Calculated properties

[r2SCAN] YAlN2 (P3121): electronic permittivity = 5.62, lowest optical vibration at Γ = 100 cm⁻¹, highest vibration at Γ, with the longitudinal shift = 890 cm⁻¹, mean frequency of the polar vibrations = 202 cm⁻¹
[r2SCAN] MgAl3GeN5 (Pmn21): electronic permittivity = 4.37, lowest optical vibration at Γ = 64 cm⁻¹, highest vibration at Γ, with the longitudinal shift = 890 cm⁻¹
[PBEsol+U, on the structure from r²SCAN+rVV10] MnSb2S4 (R-3m): electronic permittivity = 13.29
[r2SCAN] Al2O3 (C2/m): electronic permittivity = 2.85, lowest optical vibration at Γ = 158 cm⁻¹, highest vibration at Γ, with the longitudinal shift = 966 cm⁻¹ [experimental value: Al2O3 (phase not stated): electronic permittivity = 3.13 (square of refractive index)]
[HSEsol] In₂AlAs₃ (#119): electronic permittivity = 10.14, lowest optical vibration at Γ = 56 cm⁻¹, highest vibration at Γ, with the longitudinal shift = 367 cm⁻¹
[r²SCANh] PbBiZrNbO₇ (#76): electronic permittivity = 5.21, lowest optical vibration at Γ = 18 cm⁻¹, highest vibration at Γ, with the longitudinal shift = 850 cm⁻¹
[r2SCAN] ScAl₂N₃ (#36): electronic permittivity = 5.02, lowest optical vibration at Γ = 217 cm⁻¹, highest vibration at Γ, with the longitudinal shift = 867 cm⁻¹
[r²SCANh] Li₅Nb₅WO₁₈ (#143): electronic permittivity = 4.84, lowest optical vibration at Γ = 75 cm⁻¹, highest vibration at Γ, with the longitudinal shift = 980 cm⁻¹